Simulation summary

crystal; symmetry; system; method; magnetic moment per atom [Bohr magnetons per atom]
tetragonal vanadium(III) oxyfluoride; P4₁2₁2; (001) surface plane, 6.1 Å film; LDA; 0.7
tetragonal RhEuSi₃; I4mm; (100) surface plane, 4.2 Å film; PBEsol; 1.4